A 2D sheet of W2S3Se (space group P2/m, #10) (number of layers: 1) was studied in DFT-LDA (remark: doubtful), where its conduction band minimum below the vacuum level equals 4.16 eV.
Within GGA-PBE, the (10-10) face of hcp Lu (d_slab = 9.1 Å) is found to have a specific surface energy of 1.08 J/m^2.
3R-TaS2 was studied in rSCAN, where its density of states within about 0.2 eV of the Fermi energy equals 0.707 states/eV per atom and its avg. Fermi velocity vF equals 2.839 10⁵ m/s.
xenotime YPO4 was studied in r2SCAN+rVV10, where its computed min. direct gap equals 6.815 eV. Measurements on it find a band gap of 8.1 eV.
Within LAK, HfZrS2Se2 (space group Cm) (remark: doubtful: it includes the strain energy of another functional's geometry) is found to have a formation energy from the elements of -1.63 eV/atom.
Within r²SCAN, a 2D sheet of PtPdSe2TeS is found to have an enthalpy of mixing from the two-dimensional end members PtPdSe2S2 and PtPdSe2Te2 of the same structure type of 7.690 meV per atom.
Within SCAN, the (010) face of HfPdSi (space group Pnma, #62) (d_slab = 9.7 Å) (remark: doubtful: it includes the strain energy of another functional's geometry) is found to have a specific surface energy of 2.49 J/m^2.
CdZn4S5 (space group R3m) was studied in RPBE (remark: doubtful: it includes the strain energy of another functional's geometry), where its formation energy from the elements equals -0.69 eV/atom.
Within SevenNet-l3i5 (machine-learned potential), the (110) face of half-Heusler ScNiSb (d_slab = 6.4 Å) is found to have a specific surface energy of 1.25 J/m^2.
Within GGA-PBEsol, CsSrBr3 (space group Pnma, #62) is found to have an atomic volume of 39.4 Å3/atom.
Within HSE, a thin (10-10)-oriented layer of CdSe (thickness ~8 Å, Te replacing the outermost Se atoms) is found to have a computed Eg of 1.76 eV.
Within GGA-PBEsol, the (100) face of theta-Al2O3 (d_slab = 5.8 Å) is found to have an ionization potential of 7.00 eV.